Simulation summary

compound & space group & method & result \\
\hline
CsRbNaP & P-3m1 & r2SCAN+rVV10 & mean atomic volume 35.2 Å3/atom \\
C$_4$H$_{16}$B$_{10}$ & C2/c, #15 & r2SCAN+rVV10 & band gap pressure coefficient -167 meV/GPa; theoretical derivative of the band gap with respect to ln V 1.78 eV; theoretical direct-gap volume deformation potential a$_V$ 1.78 eV; bulk modulus under hydrostatic loading 10.6 GPa \\
niobium indium carbide Nb$_3$InC & Cmcm, #63 & r²SCAN & C$_{44}$ 48.0 GPa; C$_{55}$ 70.3 GPa; C$_{66}$ 112 GPa \\
barium lanthanum sulfide BaLa$_4$S$_5$ & C2/m, #12 & r2SCAN+rVV10 & mean atomic volume 26.4 Å3/atom \\